* orthorhombic BaMg₅Pt₂ (space group Immm, no. 71): PBEsol B0 48 GPa
* monoclinic ordered BaHf₀.₅Zr₀.₅Sn₂O₇ (space group C2, no. 5): MACE-MPA-0 (machine-learned potential) B0 68 GPa
* orthorhombic CoMoNi₂Si₅ (space group Imm2, no. 44): PBEsol B0 184 GPa
* tetragonal ordered LaP₀.₂Sb₀.₈ (space group I4/mmm, no. 139): PET-MAD-S 1.6 (machine-learned potential) B0 49 GPa
* monoclinic ordered AgAlSe₀.₅S₁.₅ (space group C2, no. 5): PBEsol B0 71 GPa
* orthorhombic InTa₇ (space group Cmmm, no. 65): PET-MAD-S 1.6 (machine-learned potential) B0 153 GPa
* rhombohedral ordered ZnAl₀.₅Ga₁.₅Se₄ (space group R3̄m, no. 166): r2SCAN B0 74 GPa
* tetragonal B₅N₄P (space group I4̄m2, no. 119): PET-OMAD-S (machine-learned potential) B0 302 GPa
* monoclinic ordered In₀.₄Ga₀.₆As₀.₆Sb₀.₄ (space group Cm, no. 8): PET-OMat-S (machine-learned potential) B0 48 GPa
* orthorhombic Sn₄Y₃ (space group Cmcm, no. 63): PET-MAD-S 1.6 (machine-learned potential) B0 61 GPa
* trigonal AsClSe (space group P3m1, no. 156): PBEsol+D3 B0 41 GPa
* orthorhombic AgNbS₂Se (space group Cmc2₁, no. 36): PET-OMAD-S (machine-learned potential) B0 87 GPa